Calculated properties

According to r2SCAN+D3(BJ), Ga4SiO8 (C2/m) (remark: doubtful: it includes the strain energy of another functional's geometry) has a formation energy of -2.28 eV/atom.
According to PET-OMat-S (machine-learned potential), the neutral Ni_Pt defect (next to 4 Fe, 4 Ni and 4 Pt) in Ni3Pt3Fe2 (F222, orthorhombic) (32-site supercell, all Δμ = 0 relative to the elemental phases) has a formation energy of 0.20 eV.
According to BEEF-vdW, the Al5Ni3Pt2(101) surface (P4/mmm, tetragonal) (5.8-Å-thick slab) (remark: doubtful) has a density of states within about 0.2 eV of the Fermi level of 0.535 states/eV per atom.
At the PBEsol level, a thin (110)-oriented layer of Zn4AgLa5 (~8 Å thick, outermost Ag replaced by Au) shows a mean distance to the nearest neighbour of 3.114 Å, a height between the outermost atoms of 5.262 Å and a distance from a replaced site to the nearest atom of the rest of the film of 3.024 Å.
According to PBEsol, In3ScCa2O8 (Cm, monoclinic) has an electron effective mass of 0.34 m_e.
At the LDA level, the Pd_Co defect in CoTi3 (Cmcm, orthorhombic) (1 out of 6) shows a density of states within about 0.4 eV of the Fermi level of 1.307 states/eV per atom.
At the optB88-vdW level, W3Ta2 (P4/mmm, tetragonal) shows a density of states within about 0.2 eV of the Fermi level of 0.588 states/eV per atom.
According to LDA, the CuLa3(110) surface (P4/mmm, tetragonal) (12.8-Å-thick slab) has a work function of 2.99 eV.
According to HSE06, Ni7Hf3 (P-1, triclinic) has a density of states within about 0.4 eV of the Fermi level of 0.413 states/eV per atom.
At the r2SCAN level, the (010) surface of Zr3Zn4In2 (C2/m) (8.8 Å film) shows a density of states within about 0.2 eV of the Fermi level of 0.706 states/eV per atom.
At the MACE-MPA-0 (machine-learned potential) level, EuCaGeAs2 (Cm, monoclinic) shows a transverse speed of sound in a polycrystal of 2.009 km/s and an elastic Debye temperature of 227.6 K.
At the WC level, TaHfGe (Pnma, orthorhombic) shows a density of states within about 0.4 eV of the Fermi level of 0.490 states/eV per atom.
At the r2SCAN+D3(BJ) level, Cu2Au7 (P-62m, hexagonal) shows a volume of 16.1 Å³/atom.
At the PBEsol level, the Mn2B(100) surface (I4/mcm, tetragonal) (7.5-Å-thick slab) (remark: doubtful) shows a surface energy of 4.10 J/m2.
At the HSE06+BSE level, Ta3Sr4NaO12 (Im-3m, cubic) shows a binding energy of the lowest direct exciton of 0.778 eV, an energy of the lowest bright exciton of 4.147 eV and a refractive index at 589 nm with excitons of 2.158.
At the MACE-MPA-0 (machine-learned potential) level, AgKO2 (Cmcm, orthorhombic) shows a shear modulus (Hill average) of 14.99 GPa, a Young's modulus (Hill average) of 38.59 GPa, a Poisson's ratio (Hill average) of 0.287, a longitudinal speed of sound in a polycrystal of 3.715 km/s, a transverse speed of sound in a polycrystal of 2.030 km/s and an elastic Debye temperature of 246.6 K.
According to TASK, Al3PAsSb (C2221, orthorhombic) has a hole mass (harmonic mean over directions) of 0.379 m_e.
According to LDA, Na3Ba2CaSb2Bi (Amm2, orthorhombic) (remark: doubtful: it includes the strain energy of another functional's geometry) has a formation energy of -0.89 eV/atom.
At the PBEsol level, the RuOsP4(110) surface (P2/m, monoclinic) (5.0-Å-thick slab) shows an electron affinity of 4.63 eV.
According to LDA, the AlPdMg4(100) surface (I422, tetragonal) (13.4-Å-thick slab) (remark: doubtful: it includes the strain energy of another functional's geometry) has a surface energy of 1.00 J/m2.
According to HSE06, the Al8Cu(110) surface (I4/mmm, tetragonal) (11.9-Å-thick slab) has a computed band gap of 0.00 eV.
At the PET-OMat-S (machine-learned potential) level, MnGaAl2 (I4/mmm) shows a lowest optical phonon at the zone centre (negative if imaginary) of 152.1 cm⁻¹.
According to r2SCAN, the Zr_Hf defect (13-fold site) in Pd4Hf3Ge2Si2 (C2/m, monoclinic) (1 out of 9) has a substitution energy of -0.29 eV.
According to r2SCAN, the Cd_Mg defect (next to 4 Pt and 4 Rh) in Pt2RhMg3 (P-3m1, trigonal) (1 out of 24) has a density of states within about 0.4 eV of the Fermi level of 0.231 states/eV per atom.